First-principles data

We ran HSE06 hybrid DFT on the boron–phosphorus complex (B_Si–P_Si) in α-quartz SiO2 (charge -1, spin 1/2, about C1 symmetry, nucleus: O with 1 B at 1.46 Å and 1 Si at 1.59 Å, 3.82 Å from the atom with the most spin) (remark: this charge is never the stable one) and found that its principal ¹⁷O hyperfine value (smallest in size) is -3.83 MHz, its principal ¹⁷O hyperfine value (middle in size) is -3.92 MHz, its principal ¹⁷O hyperfine value (largest in size) is -10.7 MHz and its core-polarization part of the isotropic ¹⁷O hyperfine coupling is 1.70 MHz.